First-principles data

DFT (PBEsol) gives a neutral N vacancy (next to 3 Mo and 3 W) in MoN5Ta2W2 (P-6m2, No. 187) (40 atoms per supercell) a density of states within about 0.4 eV of the Fermi level of 0.324 states/eV per atom.

SG4 gives Ge-site Ga in Cu2GeSSe2 (Cm, No. 8) (substituted fraction x = 1/5) (remark: doubtful: it includes the strain energy of another functional's geometry) a substitution energy of -0.90 eV.

r2SCAN meta-GGA predicts that the (001) surface of La6CN2 (P-1) (8.3 Å film) (remark: doubtful) has a density of states within about 0.2 eV of the Fermi level of 1.088 states/eV per atom.

HSE06 hybrid DFT gives Ti substituting for V in V2W (I4/mmm) (1 in 18) a density of states within about 0.4 eV of the Fermi level of 0.968 states/eV per atom.

vdW-DF2 predicts that Ru2Si2Zr (I4/mmm, No. 139) has a calculated band gap of 0.00 eV.

PET-OMat-S (machine-learned potential) predicts that a neutral S vacancy (site 5 of 10) in Mo4S10Ta (Cm, No. 8) (30-atom supercell, elemental reference states) (remark: doubtful: it includes the strain energy of another functional's geometry) has a formation energy of 2.89 eV.

r2SCAN+rVV10 predicts that Sb substituting for Hf in HfZrO4 (I41md) (1 in 4) has a net spin moment of the cell of 1 μB and a largest spin moment on one atom of 0.198 μB.

r2SCAN+SOC predicts that CuPd12PtV2 (I4/mmm, No. 139) (remark: doubtful: it includes the strain energy of another functional's geometry) has a formation energy of -0.17 eV/atom.

HSE06 hybrid DFT gives As substituting for N (site 3 of 7) in Y2Sc3In2N7 (R3m) (1 in 21) (remark: doubtful: it includes the strain energy of another functional's geometry) a substitution energy of 3.51 eV.

DFT (PBEsol) gives a neutral Ge vacancy in Ag2Br6GeSn (R3, No. 146) (40 atoms per supercell) a calculated widest gap near the Fermi level of 1.503 eV and a calculated gap between filled and empty levels of 0.166 eV.

r2SCAN meta-GGA gives AuCu5Sn6 (11-20) (P-31m, No. 162) (film 10.8 angstroms in thickness) a mean distance to the nearest neighbour of 2.588 Å, a distance between the film's outermost nuclei of 9.283 Å and a shortest distance between two atoms of 2.518 Å.

r2SCAN meta-GGA predicts that AgAuRhZn3 (I4/mmm, No. 139) has a volume of 14.8 Å³/atom.

DFT (PBEsol) gives LuScFe4C4 (F222) a formation energy of -0.39 eV/atom.

PET-OMat-S (machine-learned potential) gives In3GaP3Sb (Amm2) an elastic Debye temperature of 276.0 K.

DFT (PBEsol) predicts that a neutral Sr vacancy in GeMg2PtSr (I4mm, No. 107) (25 atoms per supercell) has a density of states within about 0.4 eV of the Fermi level of 0.497 states/eV per atom.

mTASK gives AlAuS2 (001) (C2/c, No. 15) (film 8.8 angstroms in thickness) an electron affinity of 2.64 eV.

r2SCAN meta-GGA gives Ca-site Sb in brownmillerite-type dicalcium aluminate (substituted fraction x = 1/8) a substitution energy of 7.16 eV.

BEEF-vdW predicts that a neutral Sn vacancy in SiSn (Fmmm) (32-atom cell, Sn-rich) (remark: doubtful: it includes the strain energy of another functional's geometry) has a formation energy of 0.88 eV.

HSE06 hybrid DFT gives Pt-site As in L12 Cu3Pt (substituted fraction x = 1/8) a substitution energy of 0.36 eV.

DFT (PBEsol) predicts that FeIr8 (I4/mmm) has a volume of 13.7 Å³/atom.

r2SCAN meta-GGA predicts that Co-site Sc in Heusler Co2MnSi (Fm-3m, No. 225) (substituted fraction x = 1/16) has a lattice constant a of 5.647 Å, a mean distance from the doped site to its 8 nearest neighbours of 2.564 Å and a change in volume per atom of 3.422 %.

HSE06+D3 predicts that ordered P2Se1.5S1.5 (P21, No. 4) has a density of 2.975 g/cm³, a mean distance to the nearest neighbour of 2.161 Å, a lattice constant a of 4.565 Å, a lattice constant b of 10.22 Å, a lattice constant c of 10.93 Å and a β of the conventional cell of 90.54 °.

DFT (PBEsol) gives Mg-site Cd in MgRh4Sc (F-43m, No. 216) (substituted fraction x = 1/4) a density of states within about 0.4 eV of the Fermi level of 0.901 states/eV per atom.

r2SCAN-L gives a (010)-oriented film of AlGa2Mg3 (film thickness ca. 7 Å, Miller indices {001} in the underlying tetragonal lattice, In substitution at the outermost Mg positions) a work function of 4.13 eV.